Q: What does BEEF-vdW give for Cu substituting for Mn in Rb2MnSe2 (Ibam) (1 in 6) (remark: not the ground state)?
A: The net spin magnetization integrated over the cell is 24 Bohr magnetons and the largest atomic spin magnetic moment is 4.250 Bohr magnetons.

Task: estimate the rev-vdW-DF2 result for Cu incorporated on the Sn sublattice (CuSn) in ilmenite-type calcium stannate (1 out of 6).
Answer: net spin magnetization integrated over the cell 1 Bohr magnetons and largest atomic spin magnetic moment 0.375 Bohr magnetons

Q: What does vdW-DF2 give for Lu incorporated on the Ta sublattice (LuTa) in monoclinic indium tantalate (1 out of 4)?
A: The net spin magnetization integrated over the cell is 2 Bohr magnetons and the largest atomic spin magnetic moment is 0.555 Bohr magnetons.

Q: What does DFT-LDA give for In incorporated on the Ca sublattice (InCa) in triclinic CaC₂N₂S₂ (P1̄, #2) (1 out of 6) (remark: doubtful: the moment doesn't fit the electron count, so bands are partly filled on this k-mesh)?
A: The net spin magnetization integrated over the cell is 0.835 Bohr magnetons and the largest atomic spin magnetic moment is 0.378 Bohr magnetons.

Q: What does MGGAC give for N substituting for O (site 5 of 5) in MgZrTiO5 (Cmc21) (3.33% N)?
A: The net spin magnetization integrated over the cell is 1.015 Bohr magnetons and the largest atomic spin magnetic moment is 0.564 Bohr magnetons.

Task: estimate the r2SCAN meta-GGA result for a neutral Sr-on-Cs antisite in Cs2SrMgBi2 (P-4m2) (24-atom cell) (remark: doubtful).
Answer: net spin magnetization integrated over the cell 0.111 Bohr magnetons and largest atomic spin magnetic moment 0.022 Bohr magnetons

Task: estimate the r2SCAN meta-GGA result for neutral interstitial P (Pᵢ) in tetragonal CaCsP (P4/nmm, #129) (periodic cell with 48 atoms).
Answer: net spin magnetization integrated over the cell 1 Bohr magnetons and largest atomic spin magnetic moment 0.195 Bohr magnetons

Q: What does r2SCAN meta-GGA give for N substituting for O (site 1 of 8) in Mg3ZnO4 (R3m) (4.17% N)?
A: The net spin magnetization integrated over the cell is 1 Bohr magnetons and the largest atomic spin magnetic moment is 0.392 Bohr magnetons.

Task: estimate the r2SCAN+D3(BJ) result for a neutral Ga vacancy (site 4 of 5) in Ga5AlP3Sb3 (Pmm2) (24-atom cell) (remark: doubtful: the moment doesn't fit the electron count, so bands are partly filled on this k-mesh).
Answer: net spin magnetization integrated over the cell 1.719 Bohr magnetons and largest atomic spin magnetic moment 0.275 Bohr magnetons

Task: estimate the DFT (PBEsol) result for Zn incorporated on the Al sublattice (ZnAl) (site 2 of 4) in kyanite (Al₂SiO₅) (1 out of 8).
Answer: net spin magnetization integrated over the cell 0.995 Bohr magnetons and largest atomic spin magnetic moment 0.234 Bohr magnetons

Task: estimate the r2SCAN+rVV10 result for N incorporated on the O sublattice (NO) (next to 1 Mg and 2 Ni) in monoclinic Ni₃Mg₂O₈ (C2/m, #12) (1 out of 16).
Answer: net spin magnetization integrated over the cell 1 Bohr magnetons and largest atomic spin magnetic moment 0.749 Bohr magnetons

Q: What does r2SCAN meta-GGA give for Fe incorporated on the Ga sublattice (FeGa) in tetragonal Ga₂S₂Te (I4₁md, #109) (1 out of 16)?
A: The net spin magnetization integrated over the cell is 5 Bohr magnetons and the largest atomic spin magnetic moment is 3.655 Bohr magnetons.